Simulation summary

When Sb substituting for Te (site 2 of 2) in Cd7S5Te2 in Cm (1 in 6) is calculated with LDA, the unit cell dimension a is 7.224 Å, the lattice constant b is 4.171 Å, the lattice parameter c is 24.41 Å, the avg. dopant–NN distance (4 neighbors) is 2.685 Å and the ΔV/V (per-atom volumes) is -0.296 %.
We ran LDA on GePd<sub>2</sub>PtSi<sub>3</sub>Ti in No. 6 (remark: doubtful: it includes the strain energy of another functional's geometry) and found that its heat of formation is -0.53 eV per atom.
We ran r²SCAN on a neutral Si-on-Co antisite defect (Si<sub>Co</sub>) in Co<sub>3</sub>NiSi<sub>8</sub> in No. 221 (supercell of 24 atoms) and found that its mean outward relaxation of the nearest neighbours around the defect is 0.131 Å and its displacement d<sub>max</sub> of the most displaced host atom is 0.131 Å.
We ran LDA on Ni2CuZn in Fm-3m (remark: doubtful) and found that its density of states within about 0.2 eV of the Fermi energy is 0.277 states/eV per atom.